Calculated properties

With PBEsol, we obtain for Mn3Fe3PtCo (P4mm) (+1.5% (001) biaxial strain, out-of-plane dimension fixed) (remark: doubtful) a mean distance to the nearest neighbour of 2.456 Å, a shortest distance from Fe to its first shell of neighbours of 2.457 Å and a longest distance from Fe to its first shell of neighbours of 2.605 Å.
Calculations on FeVP2O8F2 (P-1) with WC yield a formation energy of -2.21 eV per atom.
Calculations on KZnP (P-6m2) with r²SCAN0+SOC yield a calculated band gap of 2.40 eV.
Calculations on Gd2Sc2O (P4/mmm) (at 8 GPa) with PBEsol yield a density of states within about 0.2 eV of the Fermi level of 0.884 states/eV per atom, a spin polarisation near the Fermi level of -12.03 % and a largest spin moment on one atom of 6.827 μB.
With SevenNet-0 (machine-learned potential), we obtain for Ag2CuSiO4 (I-4) a formation energy of -1.16 eV per atom.
Calculations on Mn4HgGaC2 (P-6m2) with MACE-MPA-0 (machine-learned potential) yield a formation energy of -0.09 eV per atom.
With TM, we obtain for In5AlNAs5 (Cm) a density of states within about 0.4 eV of the Fermi level of 0.125 states/eV per atom.
With r²SCAN+rVV10, we obtain for Mo2SSe2Te (P3m1) (+2% biaxial strain in the (0001) plane) a volume of 21.7 Å³ per atom.